With Boltzmann equation in the hybrid HSE06, with Th's mass set to 45, we obtain for Ba2Cu2ThS5 (space group C2/m) (temperature: 300, grain: 50, mass of: Th, mass: 45.0) a mean LTC at 300 K and 50 nm grain size from BTE calculations with the HSE06 hybrid functional after changing one element's atomic mass of 1.16 W m-1 K-1.